Calculated properties

Within r2SCAN+rVV10, wolframite-type ZnWO₄(010) with a La(111) overlayer is found to have a spacing of 0.69 Å.
the I-42d CuInSe₂(110)/F-43m CdS(110) heterointerface was studied in r2SCAN+rVV10 (remark: this method missed its lab check), where its conduction offset (film less substrate) equals -0.13 eV. Measurements on the interface of CdS with CuInSe2 (chalcopyrite) find a conduction band offset of 0.7 eV (in size, single crystal, (011) face, 298 K, CdS deposited at room temperature, non-reactive interface, photoelectron spectroscopy).
Within r2SCAN+rVV10 with HSE06 band edges, Al₂O₃(01−12) (corundum type) with an Ag(111) overlayer is found to have an electron barrier of 4.15 eV. Experimentally, Ag on Al2O3 has a Schottky barrier for electrons of 2.71 eV (film, 77 K, thermally grown AlOx, 2.5 nm, Fowler-Nordheim tunnelling onset).
I-42d CuAlS2(110) on Fd-3m Lu2Sn2O7(110) was studied in r2SCAN+rVV10, where its work of separation equals 1.12 J/m², its shortest distance across equals 1.77 Å and its interface dipole equals 1.62 eV.
Ga substituting for Si at the Pt₂Si(001)/Si(001) interface (1.69×10¹⁴ cm⁻²) was studied in DFT-r2SCAN (remark: another sort of site lies lower; the contact is strongly strained; an idealized interface; this method failed its lab check), where its energy relative to the main interface site (in place of Si, in the interior of Si) equals 0.67 eV, its energy relative to the main interface site (in place of Si, in the seventh atomic layer of Si) equals 0.58 eV, its energy relative to the main interface site (in place of Si, in the third atomic layer of Si) equals 0.27 eV, its energy relative to the main interface site (in place of Si, in the second atomic layer of Si) equals 0.30 eV, its energy relative to the main interface site (in place of Si, in the first atomic layer of Si) equals 0.11 eV and its energy relative to the main interface site (in place of Si, in the first atomic layer of Pt2Si) equals 0.00 eV.
HfPb on top of a-ZrO₂ was studied in DFT-r2SCAN (remark: a learned potential made the glass), where its work function of the parted electrode equals 3.746 eV and its unrelaxed work of separation equals 1.843 J/m².
monolayer W₀.₂₅Mo₀.₇₅S₂ stacked on monolayer WS₂ was studied in HSE06 with r2SCAN's spin-orbit shift, where its calculated lower sheet's gap equals 2.044 eV and its calculated upper sheet's gap equals 2.064 eV.
largely disordered PtY on top of a-ZrO₂ was studied in r2SCAN with HSE06 band edges (remark: a learned potential made the glass; doubtful), where its hole barrier equals 4.32 eV.
LuTl on amorphous ZrO2 was studied in DFT-r2SCAN (remark: a learned potential made the glass; this method failed a lab check: effective work function on HfO₂), where its effective work function equals 3.562 eV.
Within r2SCAN+rVV10 with HSE06 band edges, P21/c MoO2(10-1) on F-43m AlAs(110) (remark: this method failed a lab check: a barrier's change between two metals on one substrate) is found to have an electron barrier of 1.29 eV and a hole barrier of 0.69 eV.
Within DFT-r2SCAN, WZr on top of a-ZrO₂ (remark: a learned potential made the glass) is found to have a work function of the parted electrode of 3.494 eV and a unrelaxed work of separation of 3.665 J/m².
B-ended rhenium diboride-type ReB₂(0001) with an Al(001) overlayer was studied in r2SCAN+rVV10, where its work of separation equals 2.14 J/m², its work of adhesion (at most twice the metal's surface energy) equals 2.14 J/m², its contact angle equals 38 degrees and its spacing equals 1.78 Å.
Within r2SCAN+rVV10 with HSE06 band edges, Fm-3m Ir2P(100) on P21/m HfS3(001) (remark: this method failed a lab check: a barrier's change between two metals on one substrate) is found to have an electron barrier of 0.51 eV and a hole barrier of 1.43 eV.
NiSi₂ on AlP(110) was studied in r2SCAN with HSE06 band edges (remark: this method failed a lab check: a barrier's change between two contacts on one III–V crystal; this method failed a lab check: a barrier's change between two nitrides or other such compounds on Si or Ge), where its electron barrier equals 0.71 eV and its hole barrier equals 1.54 eV.
Fm-3m Al(111) on P63/mmc MoSe2(0001) was studied in r2SCAN+rVV10 (remark: this method failed a lab check: work of separation), where its work of separation equals 0.44 J/m².
Within r2SCAN+rVV10, Co(0001) on NiSi2(110) (fluorite structure) is found to have a spacing of 1.90 Å.